Relaxed structures from a DFT study of these cases:
- MoO2Cl2 adsorbed on a full inhibitor layer of phenylphosphonic acid (bound by PhPO3H2 + OH* → PC6H6O3* + H2O; 3.4 per nm²) on amorphous SiO2 with 4.1 OH per nm²
- the reaction [C6H5O3P]H* + MoO2Cl2 → [C6H5O3P]MoO2Cl* + HCl at a full inhibitor layer of phenylphosphonic acid (bound by PhPO3H2 + OH* → PC6H6O3* + H2O; 3.4 per nm²) on amorphous SiO2 with 4.1 OH per nm²
- the reaction O-H* + MoO2Cl2 → O-MoO2Cl* + HCl at a full inhibitor layer of phenylphosphonic acid (bound by PhPO3H2 + OH* → PC6H6O3* + H2O; 3.4 per nm²) on amorphous SiO2 with 4.1 OH per nm²
- MoO2Cl2 adsorbed on a full inhibitor layer of phenylphosphonic acid (bound by PhPO3H2 + OH* → PC6H6O3* + H2O; 3.4 per nm²), less one molecule per cell, on amorphous SiO2 with 4.1 OH per nm²
- the reaction [C6H5O3P]H* + MoO2Cl2 → [C6H5O3P]MoO2Cl* + HCl at a full inhibitor layer of phenylphosphonic acid (bound by PhPO3H2 + OH* → PC6H6O3* + H2O; 3.4 per nm²), less one molecule per cell, on amorphous SiO2 with 4.1 OH per nm²
- the reaction O-H* + MoO2Cl2 → O-MoO2Cl* + HCl at a full inhibitor layer of phenylphosphonic acid (bound by PhPO3H2 + OH* → PC6H6O3* + H2O; 3.4 per nm²), less one molecule per cell, on amorphous SiO2 with 4.1 OH per nm²

They can include metastable forms and reference structures, such as a clean host or a free molecule. Learned potentials proposed many of the starting structures, and made any amorphous part.

A slab (C30Cl2H37MoO72P5Si29), relaxed in r2SCAN+rVV10 with the first 34 atoms held:
176
Lattice="12.0481 0 0 -0.1842 12.0409 0 0 0 30" pbc="T T F"
H 6.495 8.504 6
H 1.397 2.37 6.221
H 5.891 4.253 6.189
H 11.44 11.547 6.236
O 0.269 11.591 6.618
O 0.771 2.226 6.933
O 8.161 3.645 7.092
H 10.633 4.226 7.212
Si 6.606 3.958 7.436
Si 6.571 8.685 7.449
Si 0.771 0.764 7.654
O 7.192 10.182 7.744
H 2.94 4.14 7.884
Si 9.444 3.98 8.027
O 5.941 2.668 8.148
O 7.549 7.546 8.092
O 5.076 8.57 8.086
O 2.237 0.405 8.21
O 6.488 5.182 8.481
O 9.145 0.083 8.704
O 11.695 0.874 8.784
O 9.067 5.368 8.81
O 3.884 10.753 8.875
O 9.703 2.679 8.951
Si 7.654 6.183 8.968
Si 7.948 10.878 9.001
Si 3.326 0.06 9.346
Si 10.2 1.178 9.301
Si 4.285 9.267 9.312
O 8.806 9.659 9.647
O 2.968 8.441 9.835
O 6.863 11.426 10.101
O 5.329 9.28 10.562
O 2.308 11.819 10.685
Si 2.989 4.303 9.327
O 2.988 5.894 9.499
O 4.474 1.165 9.662
Si 5.349 2.524 9.66
O 4.354 3.745 9.988
O 1.767 3.594 10.12
O 7.327 6.428 10.533
Si 2.841 7.038 10.598
O 6.503 2.675 10.804
O 10.324 1.088 10.901
Si 9.197 9.47 11.22
O 1.402 6.831 11.323
O 11.694 3.289 11.526
O 10.689 9.967 11.496
Si 1.258 3.317 11.634
O 4.123 7.055 11.607
O 9.036 3.193 11.736
O 9.008 7.956 11.746
Si 7.116 11.499 11.714
Si 10.435 2.362 11.906
Si 4.979 8.416 11.934
O 7.909 0.904 12.034
Si 7.597 2.481 11.982
Si 7.672 7.068 11.972
Si 1.973 0.292 12.116
O 8.19 10.377 12.096
O 1.916 1.926 12.172
O 0.293 11.81 12.284
O 6.421 7.961 12.5
O 1.659 4.577 12.603
H 4.095 3.384 12.684
Si 1.184 6.123 12.772
Si 11.448 10.584 12.785
O 5.91 11.322 12.789
O 4.039 9.29 12.903
O 7.943 5.931 13.092
O 2.767 11.619 13.179
O 0.319 9.35 13.288
O 10.727 1.804 13.384
H 5.308 5.385 13.429
O 11.732 6.111 13.417
O 7.135 2.879 13.493
C 4.137 3.616 13.741
O 1.95 7.157 13.775
O 10.384 11.213 13.853
Si 3.348 10.325 13.95
C 4.828 4.742 14.156
Si 10.248 0.662 14.421
H 2.976 1.908 14.364
Si 1.19 8.497 14.353
Si 5.865 11.46 14.42
Si 8.6 5.669 14.54
O 9.32 4.216 14.555
O 8.693 0.988 14.702
C 3.519 2.79 14.672
Si 7.397 1.946 14.804
O 6.13 0.948 14.89
Si 11.294 6.606 14.909
O 9.706 6.813 14.869
O 2.337 9.475 14.888
O 4.479 10.872 14.951
O 7.056 10.614 15.117
H 9.968 4.042 15.247
O 5.878 7.563 15.324
O 1.072 11.978 15.299
O 0.082 7.906 15.396
C 4.932 5.012 15.522
H 6.735 8.112 15.557
O 7.494 5.715 15.742
O 11.005 0.909 15.837
C 3.602 3.081 16.025
O 11.619 5.42 15.997
P 6.051 6.236 16.095
O 7.402 2.778 16.207
O 7.981 8.616 16.185
P 0.417 0.539 16.346
P 7.735 10.063 16.434
C 4.324 4.177 16.457
H 3.105 2.448 16.741
O 9.036 10.866 16.67
O 0.957 1.912 16.866
H 4.859 9.667 16.885
H 8.88 11.804 17.035
H 1.286 9.999 17.059
H 5.273 1.292 17.244
H 0.266 2.528 17.239
H 9.531 6.876 17.201
H 4.431 4.358 17.518
P 11.838 5.022 17.507
Cl 3.187 7.315 17.48
O 8.729 1.132 17.628
O 5.999 6.398 17.601
P 7.929 2.38 17.662
O 11.264 3.649 17.698
H 1.87 5.762 17.663
O 1.318 4.947 17.781
C 5.315 10.012 17.803
C 6.674 10.341 17.845
C 0.02 11.566 17.797
C 0.689 10.348 17.893
H 9.711 3.577 18.027
O 8.718 3.621 18.171
C 9.898 6.874 18.219
C 5.347 1.631 18.27
C 11.059 6.189 18.585
C 6.507 2.265 18.719
H 10.972 0.942 18.8
H 3.37 0.977 18.78
C 11.503 0 18.877
H 8.263 8.073 18.894
H 3.479 9.907 18.9
C 4.536 10.138 18.945
C 4.278 1.451 19.136
H 1.141 8.664 19.144
C 0.614 9.607 19.067
C 7.245 10.756 19.053
H 8.3 10.996 19.101
C 9.173 7.564 19.179
Mo 4.825 6.731 19.253
O 4.78 5.118 19.714
C 11.502 6.217 19.914
C 6.606 2.678 20.049
C 11.251 11.3 20.047
O 6.111 7.461 20.062
C -0.119 10.088 20.144
C 5.108 10.558 20.14
H 0.361 5.697 20.198
C 6.461 10.859 20.194
H 7.501 3.182 20.392
C 4.377 1.87 20.458
C 9.597 7.568 20.501
Cl 3.145 7.476 20.69
C 5.542 2.471 20.916
C 10.767 6.908 20.865
H 10.677 11.672 20.888
H 4.495 10.641 21.029
H 3.538 1.731 21.13
H 11.889 9.516 21.063
H 6.911 11.183 21.125
H 9.008 8.089 21.247
H 5.611 2.812 21.941
H 11.108 6.925 21.893

A slab (C30Cl2H37MoO72P5Si29), relaxed in r2SCAN+rVV10 with the first 34 atoms held:
176
Lattice="12.0481 0 0 -0.1842 12.0409 0 0 0 30" pbc="T T F"
H 6.495 8.504 6
H 1.397 2.37 6.221
H 5.891 4.253 6.189
H 11.44 11.547 6.236
O 0.269 11.591 6.618
O 0.771 2.226 6.933
O 8.161 3.645 7.092
H 10.633 4.226 7.212
Si 6.606 3.958 7.436
Si 6.571 8.685 7.449
Si 0.771 0.764 7.654
O 7.192 10.182 7.744
H 2.94 4.14 7.884
Si 9.444 3.98 8.027
O 5.941 2.668 8.148
O 7.549 7.546 8.092
O 5.076 8.57 8.086
O 2.237 0.405 8.21
O 6.488 5.182 8.481
O 9.145 0.083 8.704
O 11.695 0.874 8.784
O 9.067 5.368 8.81
O 3.884 10.753 8.875
O 9.703 2.679 8.951
Si 7.654 6.183 8.968
Si 7.948 10.878 9.001
Si 3.326 0.06 9.346
Si 10.2 1.178 9.301
Si 4.285 9.267 9.312
O 8.806 9.659 9.647
O 2.968 8.441 9.835
O 6.863 11.426 10.101
O 5.329 9.28 10.562
O 2.308 11.819 10.685
Si 2.995 4.314 9.323
O 3.055 5.905 9.476
O 4.479 1.153 9.661
Si 5.352 2.514 9.661
O 4.343 3.722 9.99
O 1.742 3.665 10.115
O 7.32 6.446 10.533
Si 2.856 7.032 10.585
O 6.507 2.649 10.804
O 10.312 1.08 10.905
Si 9.194 9.458 11.211
O 1.405 6.811 11.266
O 10.684 9.983 11.436
O 11.669 3.278 11.519
Si 1.228 3.355 11.622
O 4.119 7.061 11.616
O 9.005 7.952 11.748
Si 7.118 11.477 11.718
O 9.027 3.156 11.761
Si 10.432 2.337 11.939
Si 4.973 8.423 11.929
Si 7.587 2.454 11.996
Si 7.665 7.068 11.985
Si 1.945 0.331 12.085
O 7.902 0.875 12.066
O 1.912 1.96 12.117
O 8.195 10.36 12.096
O 0.249 11.892 12.243
H 4.345 4.114 12.485
O 6.404 7.964 12.523
O 1.604 4.598 12.615
Si 1.136 6.153 12.729
Si 11.437 10.622 12.707
O 5.925 11.264 12.805
O 4.006 9.329 12.853
O 7.935 5.946 13.105
O 0.411 9.448 13.138
O 2.667 11.676 13.238
O 11.662 6.215 13.292
O 10.772 1.776 13.413
O 7.095 2.827 13.5
C 4.335 4.096 13.568
H 3.364 2.191 13.722
O 1.905 7.194 13.73
H 5.411 5.937 13.751
O 10.392 11.202 13.819
Si 3.331 10.353 13.91
C 3.777 3.027 14.26
C 4.93 5.122 14.274
Si 1.15 8.551 14.263
Si 5.894 11.389 14.438
Si 10.317 0.641 14.471
O 9.286 4.149 14.454
Si 8.612 5.592 14.533
O 8.778 1.03 14.793
Si 7.434 1.932 14.814
Si 11.299 6.644 14.838
O 2.302 9.516 14.838
O 6.224 0.864 14.917
O 9.707 6.729 14.934
O 4.457 10.879 14.926
H 9.898 3.86 15.214
O -0.047 8.058 15.229
O 7.022 10.475 15.167
C 3.738 3.014 15.642
C 4.978 5.059 15.67
O 11.175 0.641 15.838
O 7.536 5.653 15.758
O -0.06 5.595 15.861
H 3.257 2.194 16.153
O 7.323 2.787 16.201
O 5.959 7.534 16.18
O 10.788 3.447 16.322
H 6.887 8.056 16.333
C 4.348 4.03 16.359
P 6.193 6.045 16.463
O 8.074 8.719 16.545
P 7.666 10.152 16.582
H 1.866 10.817 16.677
O 1.311 1.388 16.822
O 8.897 11.08 16.765
P 11.758 4.425 16.896
H 5.191 1.113 17.03
H 1.241 2.866 17.001
H 4.755 9.686 17.01
P 0.012 0.733 17.135
H 8.693 12.002 17.108
O 1.122 3.871 17.178
H 4.372 4.006 17.44
H 9.869 6.608 17.427
C 1.175 10.398 17.394
H 2.229 8.535 17.572
P 7.71 2.497 17.707
O 8.726 1.401 17.791
C 0.077 11.147 17.804
O 6.377 5.686 17.933
C 1.39 9.129 17.916
C 5.201 10.095 17.907
C 6.538 10.507 17.915
C 5.135 1.481 18.045
H 10.27 1.617 18.04
O 11.245 1.489 18.223
H 3.124 0.804 18.325
O 8.307 3.812 18.276
H 7.679 4.579 18.261
C 11.189 5.185 18.397
C 10.216 6.186 18.365
C 6.214 2.164 18.607
C 3.969 1.309 18.776
Cl 3.637 6.342 18.789
C 11.278 10.645 18.796
C 0.542 8.629 18.896
H 3.418 9.86 19.067
C 4.45 10.181 19.069
C 7.101 10.984 19.104
H 8.14 11.28 19.134
H 10.451 11.246 19.151
H 0.722 7.646 19.317
C 11.522 9.398 19.347
O 6.723 7.944 19.432
C 9.666 6.656 19.547
H 8.909 7.428 19.511
H 0.334 3.905 19.643
C 11.621 4.675 19.622
Mo 5.723 6.648 19.82
C 6.136 2.624 19.925
C 3.876 1.813 20.069
H 10.876 9.02 20.128
C 5.013 10.669 20.241
C 6.339 11.073 20.258
H 6.972 3.143 20.37
H 2.954 1.695 20.626
C 4.964 2.454 20.648
O 6.664 5.453 20.552
C 11.07 5.153 20.804
C 10.085 6.133 20.766
H 4.415 10.726 21.142
H 6.787 11.451 21.169
H 4.901 2.841 21.658
H 9.64 6.493 21.686
Cl 4.671 7.466 21.687
H 11.405 4.754 21.754

A slab (C30Cl2H37MoO72P5Si29), relaxed in r2SCAN+rVV10 with the first 34 atoms held:
176
Lattice="12.0481 0 0 -0.1842 12.0409 0 0 0 30" pbc="T T F"
H 6.495 8.504 6
H 1.397 2.37 6.221
H 5.891 4.253 6.189
H 11.44 11.547 6.236
O 0.269 11.591 6.618
O 0.771 2.226 6.933
O 8.161 3.645 7.092
H 10.633 4.226 7.212
Si 6.606 3.958 7.436
Si 6.571 8.685 7.449
Si 0.771 0.764 7.654
O 7.192 10.182 7.744
H 2.94 4.14 7.884
Si 9.444 3.98 8.027
O 5.941 2.668 8.148
O 7.549 7.546 8.092
O 5.076 8.57 8.086
O 2.237 0.405 8.21
O 6.488 5.182 8.481
O 9.145 0.083 8.704
O 11.695 0.874 8.784
O 9.067 5.368 8.81
O 3.884 10.753 8.875
O 9.703 2.679 8.951
Si 7.654 6.183 8.968
Si 7.948 10.878 9.001
Si 3.326 0.06 9.346
Si 10.2 1.178 9.301
Si 4.285 9.267 9.312
O 8.806 9.659 9.647
O 2.968 8.441 9.835
O 6.863 11.426 10.101
O 5.329 9.28 10.562
O 2.308 11.819 10.685
Si 2.988 4.298 9.327
O 2.973 5.89 9.495
O 4.471 1.167 9.661
Si 5.347 2.526 9.657
O 4.358 3.75 9.988
O 1.777 3.571 10.12
O 7.331 6.427 10.536
Si 2.836 7.035 10.595
O 6.511 2.674 10.786
O 10.324 1.094 10.901
Si 9.206 9.472 11.219
O 1.398 6.825 11.323
O 11.704 3.293 11.523
O 10.695 9.972 11.504
Si 1.269 3.306 11.638
O 4.126 7.045 11.596
O 9.034 3.195 11.738
O 9.011 7.958 11.742
Si 7.119 11.494 11.715
Si 10.439 2.372 11.902
Si 4.976 8.41 11.926
O 7.901 0.903 12.037
Si 7.594 2.482 11.97
Si 7.672 7.077 11.973
Si 1.982 0.284 12.124
O 8.199 10.378 12.094
O 1.923 1.92 12.195
O 0.306 11.791 12.292
O 6.419 7.969 12.497
O 1.69 4.57 12.593
Si 1.195 6.109 12.773
Si 11.442 10.584 12.805
O 5.922 11.29 12.797
H 3.968 3.364 12.882
O 4.025 9.276 12.889
O 7.939 5.964 13.116
O 2.785 11.616 13.184
O 0.279 9.329 13.324
O 10.735 1.814 13.375
O 11.755 6.066 13.44
O 7.098 2.877 13.47
H 5.111 5.438 13.548
O 1.96 7.154 13.765
C 4.101 3.583 13.933
Si 3.349 10.307 13.945
O 10.366 11.234 13.85
C 4.754 4.748 14.304
Si 10.247 0.686 14.415
Si 1.185 8.48 14.361
Si 5.872 11.437 14.425
H 3.128 1.786 14.609
O 9.312 4.24 14.553
Si 8.605 5.69 14.555
O 8.692 1.021 14.7
Si 7.367 1.943 14.774
O 6.119 0.931 14.87
C 3.645 2.693 14.897
Si 11.317 6.552 14.934
O 9.736 6.813 14.888
O 2.335 9.462 14.881
O 4.49 10.831 14.948
O 7.064 10.622 15.158
O 0.963 11.844 15.215
O 5.879 7.557 15.335
H 9.568 3.939 15.446
O 0.12 7.848 15.425
H 6.704 8.13 15.562
C 4.976 4.998 15.658
O 11.01 0.958 15.831
O 7.529 5.751 15.795
O 11.641 5.381 16.047
O 7.371 2.776 16.183
C 3.868 2.948 16.245
P 6.085 6.261 16.156
P 0.437 0.544 16.267
O 7.981 8.633 16.26
P 7.774 10.09 16.465
O 1.13 1.902 16.607
C 4.542 4.092 16.63
O 9.103 10.874 16.633
H 3.52 2.249 16.992
H 4.854 10.199 17.009
H 8.955 11.804 17.009
H 1.235 10.033 17.099
H 0.615 2.56 17.15
O 9.444 3.523 17.166
H 9.738 6.91 17.213
P 8.275 2.521 17.463
P 0.071 5.128 17.522
H 2.041 6.176 17.507
Cl 3.367 7.718 17.472
O 8.668 1.106 17.635
H 10.373 3.437 17.584
O 1.611 5.291 17.612
H 4.748 4.268 17.677
O 6.052 6.477 17.658
C 0.059 11.687 17.795
O 11.814 3.703 17.893
C 0.674 10.443 17.93
C 5.399 10.398 17.921
C 6.794 10.458 17.919
C 10.098 6.911 18.234
C 11.266 6.242 18.609
H 11.098 1.159 18.767
C 11.583 0.195 18.867
H 6.093 1.384 18.906
C 7.421 3.086 18.909
H 8.426 8.065 18.896
C 0.581 9.751 19.13
H 3.612 10.542 19.096
C 4.695 10.593 19.105
C 7.475 10.696 19.119
H 8.558 10.75 19.129
H 8.636 4.842 19.201
C 9.347 7.58 19.191
H 1.068 8.79 19.235
Mo 4.833 6.917 19.266
C 6.426 2.263 19.448
C 7.87 4.2 19.62
O 4.587 5.312 19.691
C 11.691 6.271 19.944
O 6.176 7.501 20.107
C 11.311 11.541 20.065
H 0.553 5.759 20.238
C -0.119 10.302 20.196
C 5.377 10.826 20.293
C 6.766 10.875 20.297
C 9.759 7.59 20.517
C 5.894 2.556 20.693
Cl 3.227 7.828 20.688
C 7.341 4.477 20.874
C 10.937 6.948 20.891
H 10.765 11.972 20.896
H 5.118 1.923 21.107
H 11.868 9.763 21.134
H 4.824 10.955 21.215
H 7.302 11.06 21.221
H 9.156 8.101 21.259
C 6.361 3.653 21.41
H 7.687 5.347 21.418
H 11.267 6.967 21.922
H 5.943 3.877 22.384

A slab (C30H37O70P5Si29), relaxed in r2SCAN+rVV10 with the first 34 atoms held:
171
Lattice="12.0481 0 0 -0.1842 12.0409 0 0 0 30" pbc="T T F"
H 6.495 8.504 6
H 1.397 2.37 6.221
H 5.891 4.253 6.189
H 11.44 11.547 6.236
O 0.269 11.591 6.618
O 0.771 2.226 6.933
O 8.161 3.645 7.092
H 10.633 4.226 7.212
Si 6.606 3.958 7.436
Si 6.571 8.685 7.449
Si 0.771 0.764 7.654
O 7.192 10.182 7.744
H 2.94 4.14 7.884
Si 9.444 3.98 8.027
O 5.941 2.668 8.148
O 7.549 7.546 8.092
O 5.076 8.57 8.086
O 2.237 0.405 8.21
O 6.488 5.182 8.481
O 9.145 0.083 8.704
O 11.695 0.874 8.784
O 9.067 5.368 8.81
O 3.884 10.753 8.875
O 9.703 2.679 8.951
Si 7.654 6.183 8.968
Si 7.948 10.878 9.001
Si 3.326 0.06 9.346
Si 10.2 1.178 9.301
Si 4.285 9.267 9.312
O 8.806 9.659 9.647
O 2.968 8.441 9.835
O 6.863 11.426 10.101
O 5.329 9.28 10.562
O 2.308 11.819 10.685
Si 2.996 4.293 9.329
O 2.98 5.886 9.492
O 4.472 1.166 9.661
Si 5.351 2.523 9.656
O 4.367 3.749 9.99
O 1.789 3.559 10.123
O 7.32 6.434 10.528
Si 2.846 7.031 10.592
O 6.531 2.665 10.768
O 10.339 1.098 10.902
Si 9.198 9.473 11.223
O 1.408 6.812 11.323
O 10.683 9.978 11.526
Si 1.297 3.296 11.647
O 11.73 3.287 11.55
O 4.132 7.045 11.594
O 9.052 3.194 11.739
O 9.013 7.954 11.732
Si 7.114 11.498 11.714
Si 10.455 2.369 11.911
Si 4.982 8.408 11.928
O 7.918 0.9 12.033
Si 7.609 2.48 11.955
Si 7.673 7.074 11.964
Si 1.983 0.274 12.13
O 8.183 10.373 12.097
O 1.944 1.909 12.209
O 0.304 11.79 12.309
O 6.429 7.977 12.493
O 1.742 4.558 12.596
Si 1.227 6.09 12.77
Si 11.43 10.59 12.826
O 5.901 11.32 12.781
O 4.03 9.272 12.897
O 7.941 5.939 13.077
H 3.999 3.235 13.189
O 2.762 11.592 13.201
O 10.734 1.811 13.389
O 7.087 2.883 13.441
O 11.79 6.023 13.444
O 0.263 9.332 13.356
H 5.245 5.298 13.705
O 1.976 7.155 13.755
O 10.361 11.243 13.878
Si 3.352 10.295 13.958
C 4.094 3.561 14.217
Si 10.23 0.697 14.436
Si 1.189 8.468 14.357
Si 5.86 11.453 14.413
C 4.797 4.72 14.506
Si 8.577 5.711 14.54
O 9.294 4.256 14.578
O 8.678 1.048 14.713
Si 7.346 1.964 14.754
O 9.736 6.832 14.805
O 6.105 0.946 14.865
Si 11.299 6.536 14.908
O 2.344 9.437 14.902
H 2.995 1.893 15.016
O 4.487 10.84 14.953
O 7.065 10.623 15.101
C 3.536 2.805 15.242
O 5.822 7.579 15.268
H 6.624 8.158 15.316
O 0.94 11.83 15.302
O 0.149 7.797 15.431
H 9.527 3.98 15.479
C 4.962 5.113 15.835
O 7.513 5.809 15.752
O 10.982 0.974 15.863
O 7.338 2.83 16.138
O 11.543 5.379 16.064
O 8.123 8.657 16.126
P 0.375 0.502 16.346
P 6.113 6.388 16.271
P 7.775 10.064 16.404
C 3.684 3.21 16.564
O 9.016 10.964 16.669
O 1.072 1.821 16.8
H 4.906 9.552 16.841
C 4.399 4.359 16.864
H 8.799 11.875 17.042
H 9.574 6.976 17.126
H 1.127 9.959 17.108
H 1.694 6.363 17.22
H 0.541 2.526 17.261
H 3.248 2.62 17.358
O 9.281 3.609 17.351
P 8.101 2.573 17.498
P 11.951 5.175 17.56
O 8.528 1.174 17.709
O 1.423 5.571 17.702
O 6.146 6.712 17.701
H 10.172 3.427 17.756
C 5.337 9.919 17.761
C 6.686 10.278 17.815
C -0.077 11.574 17.825
H 4.548 4.672 17.891
C 0.535 10.328 17.936
O 11.802 3.745 17.962
C 9.844 6.914 18.172
C 10.96 6.206 18.615
H 8.127 8.047 18.732
H 10.914 1 18.803
H 5.946 1.248 18.774
C 7.011 3.126 18.779
H 3.49 9.771 18.836
C 11.403 0.036 18.888
C 4.541 10.029 18.893
H 7.86 5.094 18.979
C 7.236 10.696 19.033
C 9.018 7.551 19.092
C 0.393 9.587 19.104
H 8.285 10.958 19.093
C 6.016 2.239 19.208
H 0.864 8.614 19.192
C 7.111 4.399 19.333
C 11.257 6.154 19.984
C 5.089 10.461 20.095
C 11.079 11.334 20.051
C 5.124 2.637 20.19
C 11.692 10.09 20.16
C 6.44 10.782 20.166
C 6.213 4.788 20.319
H 0.07 5.593 20.332
C 9.313 7.495 20.446
H 4.348 1.955 20.518
C 5.225 3.911 20.746
H 6.275 5.79 20.727
C 10.437 6.802 20.893
H 10.493 11.727 20.874
H 4.464 10.542 20.977
H 11.583 9.509 21.067
H 6.873 11.117 21.102
H 8.662 7.989 21.159
H 4.522 4.22 21.512
H 10.667 6.757 21.951

A slab (C30Cl2H37MoO72P5Si29), relaxed in r2SCAN+rVV10 with the first 34 atoms held:
176
Lattice="12.0481 0 0 -0.1842 12.0409 0 0 0 30" pbc="T T F"
H 6.495 8.504 6
H 1.397 2.37 6.221
H 5.891 4.253 6.189
H 11.44 11.547 6.236
O 0.269 11.591 6.618
O 0.771 2.226 6.933
O 8.161 3.645 7.092
H 10.633 4.226 7.212
Si 6.606 3.958 7.436
Si 6.571 8.685 7.449
Si 0.771 0.764 7.654
O 7.192 10.182 7.744
H 2.94 4.14 7.884
Si 9.444 3.98 8.027
O 5.941 2.668 8.148
O 7.549 7.546 8.092
O 5.076 8.57 8.086
O 2.237 0.405 8.21
O 6.488 5.182 8.481
O 9.145 0.083 8.704
O 11.695 0.874 8.784
O 9.067 5.368 8.81
O 3.884 10.753 8.875
O 9.703 2.679 8.951
Si 7.654 6.183 8.968
Si 7.948 10.878 9.001
Si 3.326 0.06 9.346
Si 10.2 1.178 9.301
Si 4.285 9.267 9.312
O 8.806 9.659 9.647
O 2.968 8.441 9.835
O 6.863 11.426 10.101
O 5.329 9.28 10.562
O 2.308 11.819 10.685
Si 3.01 4.29 9.33
O 3.054 5.885 9.464
O 4.487 1.157 9.673
Si 5.384 2.513 9.69
O 4.37 3.725 9.998
O 1.774 3.609 10.137
O 7.35 6.407 10.561
Si 2.874 7.019 10.567
O 10.297 1.066 10.905
O 6.51 2.667 10.891
Si 9.186 9.438 11.203
O 1.43 6.799 11.254
O 10.696 9.937 11.337
O 11.703 3.215 11.574
O 4.141 7.04 11.597
Si 1.265 3.308 11.651
Si 7.103 11.451 11.71
O 9.004 7.942 11.754
O 9.057 3.125 11.877
Si 4.957 8.427 11.918
Si 10.455 2.278 11.977
Si 7.645 7.078 12.018
Si 1.942 0.308 12.085
O 7.875 0.847 12.06
Si 7.602 2.426 12.095
O 8.219 10.372 12.1
O 0.241 11.865 12.136
O 1.945 1.927 12.183
H 4.26 3.026 12.497
O 6.418 8.068 12.451
O 1.654 4.57 12.611
Si 11.516 10.535 12.571
Si 1.116 6.099 12.68
O 5.851 11.227 12.731
O 3.924 9.254 12.859
O 0.51 9.353 12.926
O 11.613 6.17 13.116
H 5.002 5.267 13.202
O 2.597 11.59 13.241
O 7.824 6.128 13.3
O 10.788 1.67 13.442
C 4.286 3.274 13.55
O 7.257 2.695 13.681
O 1.863 7.114 13.754
O 10.557 11.034 13.777
C 4.699 4.535 13.942
Si 3.228 10.263 13.921
H 3.566 1.361 14.205
Si 1.035 8.487 14.183
Si 10.374 0.437 14.415
Si 5.836 11.217 14.366
C 3.901 2.342 14.502
O 8.798 0.647 14.628
Si 11.167 6.501 14.674
O 2.143 9.468 14.837
Si 7.544 1.632 14.889
O 9.656 6.198 14.875
Si 8.015 6.577 14.917
H 3.284 7.132 14.894
O 6.242 7.073 14.949
O 6.915 10.122 14.879
O 4.39 10.777 14.906
O 6.285 0.624 14.976
O 11.788 7.991 15.002
O 8.401 8.211 15.21
C 4.726 4.848 15.301
O 0.075 5.507 15.569
O 3.865 7.383 15.641
O 0.88 3.279 15.678
P 5.143 6.48 15.825
O 11.104 0.529 15.863
C 3.95 2.646 15.854
P 7.91 9.482 15.893
H 1.194 2.351 16.019
O 9.14 10.358 16.1
C 4.361 3.9 16.26
O 7.74 5.698 16.296
O 1.468 0.952 16.404
O 7.72 2.297 16.36
O 10.548 3.853 16.504
P -0.021 4.246 16.461
H 3.639 1.911 16.581
H 5.066 9.444 16.729
H 8.912 11.224 16.695
H 1.87 10.446 16.91
P 0.154 0.561 16.993
H 2.405 5.504 17.096
H 5.509 0.799 17.327
H 10.043 3.38 17.272
H 4.402 4.144 17.313
O 5.45 6.508 17.311
O 8.718 0.206 17.467
C 7.097 9.38 17.467
C 5.71 9.505 17.596
P 8.25 1.606 17.721
C 1.198 10.262 17.736
Cl 10.655 7.434 17.765
C 0.1 11.1 17.935
O 11.715 1.637 18.006
C 0.657 4.678 18.04
C 1.908 5.3 18.036
Mo 7.18 5.6 18.112
H 10.728 1.823 18.153
O 9.347 2.517 18.25
O 6.672 4.018 18.256
C 5.633 1.05 18.374
H 9.761 6.561 18.358
H 2.272 8.542 18.436
H 8.986 9.377 18.506
C 1.441 9.215 18.615
C 7.912 9.463 18.606
C 6.868 1.489 18.844
O 8.765 5.675 18.819
C 5.156 9.738 18.844
H 3.585 0.64 18.862
H 4.084 9.858 18.94
C 11.308 10.896 19.035
C 4.551 0.96 19.239
C -0.016 4.462 19.242
C 2.509 5.667 19.23
H 3.49 6.131 19.222
H 10.459 11.55 19.2
H 11.042 4.023 19.253
C 0.619 9.03 19.717
C 7.343 9.695 19.846
C 11.579 9.869 19.926
Cl 6.19 6.495 20.039
C 5.969 9.851 19.964
C 7.031 1.796 20.194
C 0.586 4.84 20.434
C 1.848 5.427 20.43
H 0.811 8.21 20.399
H 7.987 2.161 20.55
C 4.71 1.276 20.583
H 7.978 9.764 20.721
H 10.931 9.714 20.781
H 5.527 10.06 20.93
C 5.953 1.68 21.06
H 3.865 1.211 21.257
H 0.065 4.676 21.369
H 2.319 5.706 21.366
H 6.077 1.931 22.107
